DFT results

sub-stoichiometric tetragonal Hf0.75Zr0.25O2 (P42/nmc) with 3.12% uncompensated vacancies on O sites, relaxed lattice parameters and positions (zero stress), one Hf24Zr8O62 SQS, no configurational averaging / HSE06 (remark: the same calculation in r2SCAN+rVV10 missed its lab check; functionals disagree widely) / ε_r^S (static, mean) 71.8 / smallest eigenvalue of the static ε_r tensor at zero strain change 17.8 / intermediate principal static dielectric constant at constant strain 95.7 / greatest principal value of the static relative permittivity tensor at zero strain change 101.8
polar orthorhombic (Pca21) ZrO2 with Al on 12.5% of the cation sites and Nb on 12.5% of the cation sites, stress-free, one quasi-random Zr24Al4Nb4O64 cell / r²SCAN / ε_r^S (static, mean) 30.9 / static dielectric constant for E ∥ a (long axis), clamped cell 20.5 / static dielectric constant along b at fixed strain 34.6 / clamped static relative permittivity along the polar axis c 37.5
lanthanum and yttrium co-doped monoclinic Hf0.5Zr0.5O2 (P21/c) on 3.12% and 3.12% of cation sites respectively, with 1.56% of O sites vacant for charge compensation, relaxed lattice parameters and positions (zero stress), one Hf15Zr15LaYO63 SQS, no configurational averaging / HSE06 / ε_r^S (static, mean) 18.6 / smallest eigenvalue of the static ε_r tensor at zero strain change 16.0 / intermediate principal static dielectric constant at constant strain 19.4 / greatest principal value of the static relative permittivity tensor at zero strain change 20.4
ZrO2 (polar orthorhombic Pca2₁) doped with Sr on 3.12% of the cation sublattice and charge-balanced by vacancies on 1.56% of O sites, (111) film, -3% biaxial strain, one Zr31SrO63 SQS / r²SCAN (remark: not checked against measurements) / ε_r^S (static, mean) 25.3 / out-of-plane static dielectric constant at fixed strain 27.7 / one third of the trace of the optical dielectric tensor 4.99 / static dielectric constant for E ∥ a (long axis), clamped cell 20.7 / static dielectric constant along b at fixed strain 24.9 / clamped static relative permittivity along the polar axis c 30.4